Simulation summary

orthorhombic Ti-W compound Ti5W3 in Cmmm
functional: PBEsol
incompressibility: 180 GPa